According to HSE, rock-salt VC (Fm-3m, #225) (applied [110]–[001] shear of +3.38%) has a density of states N(E) averaged over approximately EF ± 0.2 eV of 0.410 states/eV per atom, a mean Fermi speed of 6.325 10⁵ m/s, an elastic strain energy of 5.688 meV/atom and a σ_shear of 6.737 GPa.
At the HSE level, LuS2 (C2/m, #12) shows a calculated direct band gap of 3.135 eV.
According to HSE, Pd2Cr (Fmmm, #69) has an atomic volume of 15.0 Å³/atom.
At the HSE level, RuNi3Nb8 (C2/m, #12) shows a calculated VBM–CBM gap of 0.00 eV.